Simulation summary

Formula, Space group, Case, Method, Remark, Result, experiment
FeMnLa2O6, R-3, under uniaxial strain of +1% in the [0001] direction, LDA, not the ground state, calculated VBM–CBM gap 0.00 eV, -
Cr2Sc, P63/mmc, -, PET-OMat-S (machine-learned potential), -, arithmetic mean of the Voigt and Reuss shear moduli 30.22 GPa; E_VRH 84.15 GPa; C11 187.0 GPa; C12 104.2 GPa; C13 99.34 GPa; C33 194.0 GPa, -
CrF2, P21/c, +2.4% isotropic strain within the (100) plane, PBE+D3(BJ), doubtful, lowest optical-branch frequency at the BZ center (negative for an imaginary mode) 59.74 cm^-1, -
β-PbO, Pbcm, under +2.25% shear between [001] and [100], PBE+D3(BJ), -, ⟨d_NN⟩ 2.262 angstrom; minimum first-shell coordination distance d_min of Pb 2.262 angstrom; longest center-to-vertex distance in the Pb coordination polyhedron 2.502 angstrom, -
In4Se3S, P3m1, +1.5% isotropic strain within the (0001) plane, PET-MAD-S 1.6+D3(BJ) (machine-learned potential), -, E(ε) − E(0) 3.420 meV per atom; average in-plane stress (σ_xx + σ_yy)/2 (tensile > 0) 1.232 GPa, -
InGaAl2N4, P3m1, -, PW91, -, mean atomic volume 12.2 Å^3/atom, -
RuGe, F-43m, -, PBEsol, -, energy per atom referenced to the P213 structure 926.8 meV per atom, -
Ga2AlAs3, P3m1, -, LDA, -, heat of formation -0.37 eV atom⁻¹, -
AlGa5P6, C222, -, r2SCAN, -, "lowest optical-branch frequency at the BZ center (negative for an imaginary mode) 103.5 cm^-1; average ε_∞ 9.008; n_avg (long-wavelength limit, mean over directions) 3.001", -
cubic perovskite CuRbF3, -, -, PBEsol, -, calculated VBM–CBM gap 0.00 eV, -
Al5GaN3As3, P3m1, -, r2SCAN, -, mean atomic volume 16.1 Å^3/atom, -
TiWRuCu, P4mm, -, PBEsol, -, density 11.78 g/cm^3; ⟨d_NN⟩ 2.584 angstrom; a 3.112 angstrom; lattice parameter c 5.768 angstrom; average nearest-neighbor distance at the 14-coordinate Ru site 2.789 angstrom, -
WMo3C4, Pmm2, -, LDA, -, density of states N(E) averaged over approximately E_F ± 0.2 eV 0.208 states/eV per atom, -
hexagonal Na3Bi, P63/mmc, -, MACE-MPA-0 (machine-learned potential), -, mean atomic volume 31.6 Å^3/atom, -
SnSi4C5, P3m1, -, GFN1-xTB (tight binding), -, C13 81.97 GPa; C33 422.6 GPa; C44 92.20 GPa, -
RuHfSr2O6, I4/m, -, MACE-MPA-0 (machine-learned potential), -, lowest optical-branch frequency at the BZ center (negative for an imaginary mode) -36.36 cm^-1, -
SnGeS4, -, 2D form, PBE, -, ionisation energy 6.56 eV, -
CuNiTi, I4mm, "uniaxial ε_[110] = +2%, ε_⊥ = 0", LDA, -, density of states N(E) averaged over approximately E_F ± 0.2 eV 0.483 states/eV per atom; mean magnitude of the group velocity on the Fermi surface 3.514 10⁵ m/s; E(ε) − E(0) 5.006 meV per atom; uniaxial normal stress (compression negative) 6.699 GPa, -
1T-SnSe2, P-3m1, -1% biaxial strain in the (0001) plane, PBE+D3(BJ), -, lowest optical-branch frequency at the BZ center (negative for an imaginary mode) 123.2 cm^-1, -
MnBaSb2, I4/mmm, external pressure of 0.5 GPa, r2SCAN+rVV10, -, net spin moment 0.00 μB per atom, -
CsBr, Pm-3m, constrained to the CsCl lattice, PBE, -, bulk modulus 32 GPa, "unstrained CsBr (CsCl type, Pm-3m): bulk modulus 15.5 GPa"
Sn2LaNaO6, Fm-3m, external pressure of 2.5 GPa, r2SCAN, -, mean atomic volume 12.9 Å^3/atom, -
PtLi8O6, R-3, external pressure of 2.5 GPa, LDA, -, calculated E_g (direct) 2.227 eV, -
HgMgSeTe, Pmm2, -, PET-OMAD-S (machine-learned potential), -, lowest optical-branch frequency at the BZ center (negative for an imaginary mode) 23.17 cm^-1, -
TiTaSi2, Pmmm, -, PET-OMat-S (machine-learned potential), without LO-TO splitting, highest-frequency Γ mode without LO–TO splitting 389 cm^-1, -
Hf2WVO8, Cmmm, -, WC, -, heat of formation -2.97 eV atom⁻¹, -
GaBNAs, P3m1, constrained to the GaBNP lattice, LDA, -, density of states N(E) averaged over approximately E_F ± 0.2 eV 0.249 states/eV per atom; mean magnitude of the group velocity on the Fermi surface 9.831 10⁵ m/s, -
Ti2SrBaO6, P4/mmm, -, PBEsol, -, heat of formation -3.21 eV atom⁻¹, -
hcp Ti, -, -, PBE, -, density of states N(E) averaged over approximately E_F ± 0.2 eV 1.092 states/eV per atom; mean magnitude of the group velocity on the Fermi surface 2.717 10⁵ m/s; energy relative to bcc -110.4 meV per atom, -
Pd8In3Sb, P-6m2, -, PBEsol, -, calculated VBM–CBM gap 0.00 eV, -
HfZr2S6, I4/mmm, external pressure of 6 GPa, r2SCAN, -, mean atomic volume 19.3 Å^3/atom, -
MoWSe4, -, 2D form, HSE06, -, electron affinity 3.51 eV, -